Calculated properties

rev-vdW-DF2 gives the MoSi2(10-11) surface reaction SiF2I2* → SiFI2* + F* (hexagonal crystal structure, Si-terminated slab) a Si-F bond length in the transition state (breaking bond) of 1.81 angstrom, an absolute value of the transition-state imaginary frequency, frozen slab of 65 1/cm, a q_Bader(ads) at the TS of -0.49 e and a zero-point vibrational energy correction to the forward reaction barrier of -0.04 eV.

rev-vdW-DF2 gives splitting of chemisorbed SiF4 into adsorbed SiF3 and a fluorine adatom on Si-terminated NiSi2(111) a Si-F bond length in the transition state (breaking bond) of 1.77 angstrom, an absolute value of the transition-state imaginary frequency, frozen slab of 76 1/cm, a q_Bader(ads) at the TS of -0.50 e and a zero-point vibrational energy correction to the forward reaction barrier of -0.04 eV.

rev-vdW-DF2 gives the reaction SiH2F2* → SiH2F* + F* on Si-terminated C49-TiSi2(021) (axes a < c < b) a Si-F bond length in the transition state (breaking bond) of 1.93 angstrom, an absolute value of the transition-state imaginary frequency, frozen slab of 175 1/cm, a q_Bader(ads) at the TS of -0.71 e and a zero-point vibrational energy correction to the forward reaction barrier of -0.04 eV.

rev-vdW-DF2 predicts that SiFN(CH3)2_ad → SiN(CH3)2_ad + F_ad on PtSi (011) (Si-terminated, axes b < a < c) has a Si-F bond length in the transition state (breaking bond) of 1.76 angstrom, an absolute value of the transition-state imaginary frequency, frozen slab of 105 1/cm, a q_Bader(ads) at the TS of -0.31 e and a zero-point vibrational energy correction to the forward reaction barrier of -0.05 eV.

rev-vdW-DF2 gives the dissociation of adsorbed SiF3CH3 into adsorbed SiF2CH3 and F on W(110) (remark: DFT didn't follow the whole path) a Si-F bond length in the transition state (breaking bond) of 1.68 angstrom, an absolute value of the transition-state imaginary frequency, frozen slab of 107 1/cm, a q_Bader(ads) at the TS of -0.34 e and a zero-point vibrational energy correction to the forward reaction barrier of -0.03 eV.

rev-vdW-DF2 predicts that the reaction SiF3* → SiF2* + F* on Si-terminated NbSi2(10-12) has a Si-F bond length in the transition state (breaking bond) of 2.23 angstrom, an absolute value of the transition-state imaginary frequency, frozen slab of 48 1/cm, a q_Bader(ads) at the TS of -0.85 e and a zero-point vibrational energy correction to the forward reaction barrier of -0.03 eV.

rev-vdW-DF2 predicts that SiF4* → SiF3* + F* on Ir(211) precovered with 16.4 Si/nm² (A = 1.09 nm²) (remark: the layer is metastable) has a Si-F bond length in the transition state (breaking bond) of 1.76 angstrom, an absolute value of the transition-state imaginary frequency, frozen slab of 26 1/cm, a q_Bader(ads) at the TS of -0.43 e and a zero-point vibrational energy correction to the forward reaction barrier of -0.04 eV.

rev-vdW-DF2 predicts that the reaction SiF3* → SiF2* + F* on Si-terminated Mo3Si(110) has a Si-F bond length in the transition state (breaking bond) of 2.72 angstrom, an absolute value of the transition-state imaginary frequency, frozen slab of 37 1/cm, a q_Bader(ads) at the TS of -0.85 e and a zero-point vibrational energy correction to the forward reaction barrier of -0.03 eV.

rev-vdW-DF2 predicts that the elementary step SiF2N(CH3)2* → SiFN(CH3)2* + F* on the Ni-terminated (100) surface of δ-Ni2Si (axes b < a < c) has a Si-F bond length in the transition state (breaking bond) of 2.31 angstrom, an absolute value of the transition-state imaginary frequency, frozen slab of 157 1/cm, a q_Bader(ads) at the TS of -0.48 e and a zero-point vibrational energy correction to the forward reaction barrier of -0.03 eV.

rev-vdW-DF2 gives the reaction SiClF3* → SiClF2* + F* on Ni/Si-terminated NiSi(010) (axes b < a < c) a Si-F bond length in the transition state (breaking bond) of 1.70 angstrom, an absolute value of the transition-state imaginary frequency, frozen slab of 128 1/cm, a q_Bader(ads) at the TS of -0.39 e and a zero-point vibrational energy correction to the forward reaction barrier of -0.04 eV.